Simulation summary

* WCr2MnO8 in #65: DFT (r2SCAN) density of states within about 0.4 eV of the Fermi level 0.235 states/eV per atom, spin polarisation near the Fermi level 97.43 %, largest spin moment on one atom 3.136 μB
* Zn2Ag7Ca3 in #12: optPBE-vdW density of states within about 0.4 eV of the Fermi level 0.488 states/eV per atom
* Ga2AuAg3Ti2 in #99: DFT (PBEsol) density of states within about 0.4 eV of the Fermi level 0.676 states/eV per atom, spin polarisation near the Fermi level -0.85 %, largest spin moment on one atom 0.702 μB, energy of mixing from TiAu2Ga and TiAg2Ga in the P4/mmm structure -7.489 meV/atom
* Sn5Rh4 in #69, V_Rh^{0} (site 3 of 3), 36 atoms/cell: DFT (r2SCAN) density of states within about 0.4 eV of the Fermi level 0.407 states/eV per atom
* Cu3Ag2Pd4 in #12, V_Ag^{0}, 36 atoms/cell: hybrid DFT (HSE06) density of states within about 0.4 eV of the Fermi level 0.308 states/eV per atom
* ZrHf2S4Te2 in #164, Te_S^{0} (next to 3 Hf), 36 atoms/cell: HSE06+D3(BJ) density of states within about 0.4 eV of the Fermi level 0.149 states/eV per atom
* ZrPt6Ag in P4/mmm: DFT (LDA) density of states within about 0.4 eV of the Fermi level 0.791 states/eV per atom
* CuCoTi2 in #99: DFT (r2SCAN) density of states within about 0.4 eV of the Fermi level 0.712 states/eV per atom, spin polarisation near the Fermi level -15.53 %, largest spin moment on one atom 1.699 μB
* NbFeP in Pnma: DFT (LDA) density of states within about 0.4 eV of the Fermi level 0.505 states/eV per atom
* δ′-Ti2N in I41/amd, V substituting for Ti, 5% V: r2SCAN+D3(BJ)-ATM density of states within about 0.4 eV of the Fermi level 0.474 states/eV per atom
* YLa6S8 in #139, V_S^{0} (6-fold site), 30 atoms/cell: r2SCAN+SOC density of states within about 0.4 eV of the Fermi level 0.431 states/eV per atom
* InCuGe2O6 in #146, Cd_Cu, 1 out of 4: hybrid DFT (HSE06) density of states within about 0.4 eV of the Fermi level 0.032 states/eV per atom
* Hf3TaS2Te5Se in Pm: TPSS density of states within about 0.4 eV of the Fermi level 0.390 states/eV per atom
* AlZn2Au4Mg in #166, Si_Al, 1 out of 4: DFT (r2SCAN) density of states within about 0.4 eV of the Fermi level 0.251 states/eV per atom
* Ru3NbTi2 in #123, Pd_Ru (site 3 of 4), 16.7% Pd substitution: hybrid DFT (HSE06) density of states within about 0.4 eV of the Fermi level 0.589 states/eV per atom
* Zn4CuHf5 in #123, V_Zn^{0} (site 1 of 2), 40 atoms/cell: DFT (PBEsol) density of states within about 0.4 eV of the Fermi level 0.760 states/eV per atom
* CdI2-type TiTe2, Ga_Ti, 1 out of 9: rev-vdW-DF2 density of states within about 0.4 eV of the Fermi level 0.545 states/eV per atom
* K2NbRuO6 in Fm-3m: HSE12s density of states within about 0.4 eV of the Fermi level 0.422 states/eV per atom
* W4Ti4C5 in #160, Zr_Ti (3-fold site), 1 out of 8: r2SCAN+SOC density of states within about 0.4 eV of the Fermi level 0.447 states/eV per atom
* Ti2Ba2O5 in #123: DFT (PBEsol) density of states within about 0.4 eV of the Fermi level 0.381 states/eV per atom
* Co2NiCuAl4 in Amm2: r2SCAN+rVV10 density of states within about 0.4 eV of the Fermi level 0.462 states/eV per atom
* ZnRu2Cr in #123: hybrid DFT (HSE06) density of states within about 0.4 eV of the Fermi level 0.421 states/eV per atom
* Zr2Ir2NiCuAl2 in P-4m2, neutral Ni-on-Al antisite, 32-atom cell: HSEsol density of states within about 0.4 eV of the Fermi level 0.503 states/eV per atom
* Ta2MoAlN2 in P4/nmm, neutral Mo-on-Ta antisite (site 1 of 2), 48-atom cell: r2SCAN+D3(BJ)-ATM+SOC density of states within about 0.4 eV of the Fermi level 0.306 states/eV per atom